Relaxed structures from a DFT study of P on Si's site next to Y on Hf's site in HfSiO4 (I41/amd)

They can include metastable forms and reference structures, such as a clean host or a free molecule. Learned potentials proposed many of the starting structures, and made any amorphous part.

A periodic cell (Hf29O120PSi29Y), relaxed in HSEsol:
180
Lattice="9.8199 3.2733 8.8908 3.2733 -9.8199 -8.8908 -3.2733 9.8199 -8.8908" pbc="T T T"
O -0.008 1.216 -15.889
Si 0 0.011 -14.815
O 1.213 -3.243 -14.401
O 1.206 0.005 -13.741
Hf 3.271 -0.004 -13.332
Si -0.016 3.276 -13.33
O 3.281 -2.066 -12.922
O 3.253 2.064 -12.92
O -0.006 2.07 -12.258
O 0.002 4.484 -12.262
Si 3.272 -3.273 -11.849
Hf -0.002 0.007 -11.846
Si 3.27 3.272 -11.849
O 4.491 0.008 -11.451
O 2.074 -0.004 -11.44
O -2.068 6.543 -11.447
O 2.064 -3.266 -10.778
O 4.481 -3.28 -10.778
O 2.07 3.268 -10.769
O 4.495 3.272 -10.793
Si 3.258 -6.546 -10.373
Si 3.287 -0.001 -10.373
Hf -0.006 3.274 -10.367
Hf 6.546 3.273 -10.328
O 6.548 -1.209 -9.973
O 0.015 1.209 -9.954
O 6.552 1.205 -9.991
O 0.006 5.34 -9.963
O 3.244 -7.756 -9.305
O 3.243 -5.337 -9.304
O 3.302 -1.21 -9.304
O 3.3 1.209 -9.305
O 3.271 5.326 -9.31
Hf 3.272 -3.273 -8.89
Si 0.049 0.006 -8.871
Si 6.56 0.003 -8.904
Hf 3.264 3.265 -8.887
Si -0.001 6.546 -8.89
O 1.208 -3.263 -8.476
O 5.337 -3.283 -8.476
O 1.207 3.266 -8.472
O 5.344 3.272 -8.481
O 7.747 3.274 -8.481
O 5.266 -6.549 -7.824
O 1.279 0.002 -7.824
O 5.359 0.006 -7.826
O 7.763 0.016 -7.829
O 1.204 6.538 -7.817
O -1.206 6.555 -7.817
Hf 3.238 -6.542 -7.409
Si 6.547 -3.277 -7.405
Hf 3.307 -0.004 -7.409
Si -0.004 3.272 -7.403
Si 6.546 3.273 -7.398
Hf 3.266 6.523 -7.416
O 3.263 -4.48 -6.998
O 3.282 -2.067 -6.998
O 3.28 2.057 -6.999
O 9.823 2.083 -7.004
O 3.268 4.463 -7.004
O 6.54 -4.477 -6.321
O 6.551 -2.064 -6.339
O 0.003 2.07 -6.321
O 6.547 2.064 -6.334
O -0.007 4.481 -6.332
O 6.545 4.482 -6.334
O 0.005 8.612 -6.332
Hf 6.498 -6.548 -5.916
Si 3.273 -3.273 -5.926
Hf 0.046 0.001 -5.916
Hf 6.559 0 -5.925
Si 3.271 3.262 -5.924
Hf -0.001 6.547 -5.925
Hf 6.532 6.546 -5.925
O 4.462 -6.546 -5.516
O 2.082 -0.001 -5.516
O 4.494 -0.004 -5.514
O 8.615 0.027 -5.514
O 2.059 6.516 -5.51
O 4.476 6.519 -5.514
O 8.598 6.55 -5.514
O 2.066 -3.276 -4.853
O 4.479 -3.271 -4.853
O 4.479 3.268 -4.858
O 8.613 3.278 -4.858
O 8.615 -3.246 -4.843
O 2.065 3.268 -4.85
O 2.071 9.795 -4.844
Hf 6.541 -3.27 -4.444
Si 3.287 -0.003 -4.44
Si 9.823 0.024 -4.445
Hf 0.001 3.277 -4.441
Hf 6.546 3.273 -4.443
Si 3.268 6.522 -4.445
O 6.525 -5.338 -4.028
O 6.554 -1.209 -4.042
O 0.018 1.209 -4.029
O 6.547 1.203 -4.034
O -0.01 5.339 -4.031
O 6.544 5.343 -4.034
O 6.538 7.755 -4.042
O 9.819 -5.375 -3.415
O 3.27 -1.211 -3.371
O 9.826 -1.19 -3.375
O 3.277 1.203 -3.367
O 9.819 1.219 -3.361
O 3.272 5.328 -3.361
O 3.265 7.737 -3.375
Hf 3.272 -3.273 -2.961
Hf 9.816 -3.226 -2.978
Si 0.002 0.001 -2.958
Si 6.548 -0.006 -2.961
Hf 3.273 3.266 -2.955
Si 6.543 6.552 -2.961
Hf 3.276 9.772 -2.978
O 5.34 -3.27 -2.556
O 7.756 -3.284 -2.556
O 11.874 -3.282 -2.56
O 5.334 3.271 -2.581
O 7.758 3.275 -2.581
O 5.336 9.83 -2.556
O 1.197 3.277 -2.549
O 1.201 0.005 -1.878
O 5.333 -0.028 -1.899
O 7.762 -0.025 -1.898
O 5.33 6.571 -1.898
O 7.758 6.574 -1.899
Si 6.546 -3.277 -1.483
Hf 3.277 -0.001 -1.476
Hf 9.816 0.016 -1.473
Si 6.546 3.273 -1.509
Hf 3.275 6.53 -1.473
Si 6.546 9.824 -1.483
O 9.813 -4.479 -1.1
O 3.266 -2.067 -1.072
O 9.816 -2.065 -1.082
O 3.257 2.064 -1.063
O 9.832 2.075 -1.061
O 3.26 4.471 -1.061
O 6.546 2.022 -0.505
O 6.545 4.525 -0.504
O 6.547 -2.076 -0.408
O 6.545 8.622 -0.409
O 6.547 11.04 -0.419
Si 9.805 -3.276 -0.013
Hf 0.007 0.008 0.004
Hf 6.546 0.001 0.003
Si 3.223 3.267 0.02
Hf 6.545 6.546 0.003
O 2.064 0.007 0.419
O 4.474 -0.01 0.407
O 8.618 -0.006 0.407
O 4.474 6.552 0.407
O 8.617 6.557 0.407
O 8.602 -3.29 1.062
O 11.006 -3.28 1.065
O 4.368 3.268 1.142
O 8.723 3.278 1.142
Si 3.276 0.001 1.488
Si 9.818 0.003 1.486
Y 6.546 3.273 1.455
Hf 6.552 9.843 1.475
O 6.546 -1.278 1.91
O 6.547 1.113 1.878
O 6.544 5.434 1.879
O 6.546 7.824 1.91
O 9.813 -1.21 2.552
O 3.268 1.203 2.57
O 9.824 1.204 2.57
Si 6.547 -0.058 2.962
Si 6.545 6.605 2.962
O 5.346 3.274 3.55
O 7.745 3.273 3.55
O 7.749 -0.027 4.048
O 7.747 6.571 4.047
Hf 9.823 -0.004 4.447
P 6.546 3.273 4.481
O 9.84 2.065 4.863
O 6.546 2.101 5.476
O 8.596 3.274 6.989

A periodic cell (Hf29O120PSi29Y, charge -2), relaxed in HSEsol:
180
Lattice="9.8199 3.2733 8.8908 3.2733 -9.8199 -8.8908 -3.2733 9.8199 -8.8908" pbc="T T T"
O 0.003 1.216 -15.937
Si 0.006 0.046 -14.833
O 1.207 -3.27 -14.413
O 1.215 0.04 -13.759
Si 0.004 3.291 -13.361
Hf 3.275 -0.013 -13.328
O 3.264 -2.091 -12.92
O 3.29 2.051 -12.926
O 0.008 2.087 -12.273
O -0.004 4.494 -12.273
Hf 0.007 0.025 -11.862
Si 3.285 3.265 -11.862
Si 3.271 -3.31 -11.844
O 2.068 0 -11.451
O 4.475 -0.027 -11.449
O -2.078 6.561 -11.421
O 2.063 -3.276 -10.782
O 4.493 -3.298 -10.798
O 2.07 3.274 -10.802
O 4.482 3.265 -10.779
Si 3.272 -0.021 -10.368
Hf 0 3.281 -10.406
Hf 6.567 3.254 -10.373
O 6.55 -1.229 -9.952
O 0.003 1.218 -9.969
O 6.524 1.182 -9.962
O -0.022 5.333 -9.958
O 3.3 -7.766 -9.304
O 3.28 -1.209 -9.293
O 3.271 1.208 -9.317
O 3.261 5.334 -9.29
O 3.275 -5.291 -9.147
Hf 3.267 -3.389 -8.864
Si 0 0 -8.904
Si 6.542 -0.016 -8.886
Hf 3.285 3.264 -8.905
Si -0.001 6.535 -8.882
O 5.35 -3.277 -8.484
O 1.198 -3.23 -8.459
O 5.335 3.239 -8.468
O 7.762 3.229 -8.451
O 1.216 3.299 -8.529
O 5.365 -6.585 -7.812
O 1.208 -0.008 -7.836
O 5.342 0 -7.809
O 7.751 -0.012 -7.814
O -1.209 6.54 -7.812
O 1.208 6.544 -7.814
Hf 3.272 -6.442 -7.516
Si 0.007 3.289 -7.469
Si 6.543 -3.28 -7.404
Hf 3.271 -0.023 -7.427
Si 6.543 3.264 -7.4
Hf 3.284 6.536 -7.405
O 3.291 -2.043 -6.968
O 3.263 2.057 -7.011
O 9.83 2.064 -6.971
O 3.284 4.471 -7.002
O 3.26 -4.46 -6.881
O 0.026 2.075 -6.426
O 0.024 4.496 -6.391
O 6.52 -4.491 -6.34
O 6.531 -2.065 -6.341
O 6.551 2.061 -6.32
O 6.528 4.473 -6.329
O 0.001 8.603 -6.328
Hf 6.538 -6.554 -5.934
Si 3.271 -3.222 -5.879
Hf 6.546 -0.007 -5.921
Si 3.281 3.26 -5.937
Hf 0 6.551 -5.923
Hf 6.559 6.562 -5.921
O 4.497 -6.54 -5.514
O 2.083 -0.022 -5.538
O 4.493 0.018 -5.509
O 8.617 0.01 -5.522
O 2.065 6.534 -5.515
O 4.477 6.535 -5.51
O 8.595 6.556 -5.498
O 8.571 -3.29 -4.949
O 4.485 3.248 -4.858
O 2.073 3.284 -4.868
O 8.617 3.319 -4.868
O 2.061 9.769 -4.858
O 2.055 -3.21 -4.815
O 4.482 -3.238 -4.816
Hf -0.007 3.289 -4.565
Si 3.276 -0.011 -4.452
Hf 6.558 3.278 -4.452
Hf 6.553 -3.281 -4.434
Si 9.823 0.05 -4.441
Si 3.272 6.526 -4.442
O 0.005 1.201 -4.238
O 0.005 5.32 -4.054
O 6.549 -5.351 -4.044
O 6.55 -1.203 -4.038
O 6.566 1.21 -4.028
O 6.528 5.347 -4.036
O 6.531 7.785 -4.024
O 9.875 -5.458 -3.352
O 3.307 -1.209 -3.37
O 3.25 1.194 -3.376
O 9.82 1.282 -3.407
O 3.27 5.312 -3.378
O 3.273 7.728 -3.366
O 9.827 -1.11 -3.346
Hf 3.258 -3.265 -2.952
Y 9.834 -3.28 -2.957
Si 6.559 -0.002 -2.959
Hf 3.295 3.253 -2.967
Si 6.533 6.565 -2.973
Hf 3.265 9.789 -2.955
Si 0.016 0.191 -2.904
O 12.039 -3.396 -2.582
O 7.665 -3.285 -2.575
O 5.349 3.249 -2.563
O 7.758 3.281 -2.563
O 5.282 -3.287 -2.522
O 1.258 3.126 -2.527
O 5.327 9.831 -2.537
P 0.067 2.275 -1.953
O 1.253 -0.183 -1.86
O 5.347 -0.006 -1.892
O 7.758 0.004 -1.879
O 5.329 6.538 -1.894
O 7.747 6.544 -1.909
Si 6.506 -3.282 -1.477
Hf 3.273 -0.028 -1.475
Hf 9.836 -0.01 -1.472
Si 6.555 3.26 -1.488
Hf 3.255 6.523 -1.471
Si 6.534 9.813 -1.469
O 3.283 -2.078 -1.057
O 3.295 2.039 -1.069
O 9.814 2.075 -1.09
O 3.292 4.456 -1.084
O 9.84 -4.54 -0.976
O 9.816 -2.029 -0.975
O 6.532 -2.074 -0.401
O 6.548 2.055 -0.414
O 6.547 4.471 -0.428
O 6.535 8.59 -0.421
O 6.541 10.978 -0.351
Si 9.826 -3.283 0.023
Hf 6.554 -0.012 0.002
Si 3.278 3.254 -0.005
Hf 6.54 6.532 -0.019
Hf 6.549 13.014 0.037
O 2.075 -0.015 0.43
O 4.489 -0.022 0.416
O 8.599 0.026 0.434
O 4.481 6.527 0.415
O 8.61 6.563 0.371
O 8.606 3.267 1.049
O 8.604 -3.277 1.092
O 11.011 -3.298 1.117
O 4.492 3.269 1.062
Si 3.286 -0.008 1.491
Si 9.815 0.004 1.497
Hf 6.546 3.261 1.48
Hf 6.543 9.799 1.497
O 6.556 -1.223 1.895
O 6.528 1.188 1.894
O 6.556 5.326 1.855
O 6.537 7.744 1.856
O 9.82 -1.197 2.569
O 3.302 1.194 2.563
O 9.808 1.207 2.582
Si 6.536 6.535 2.93
Si 6.547 -0.018 2.968
Hf 9.821 3.264 2.953
O 7.739 3.221 3.339
O 5.338 3.259 3.367
O 7.798 6.563 3.921
O 7.751 -0.011 4.042
Si 6.551 3.203 4.439
Hf 9.812 0.084 4.481
O 9.817 2.154 4.895
O 6.511 1.98 5.488
O 8.602 3.115 7.04
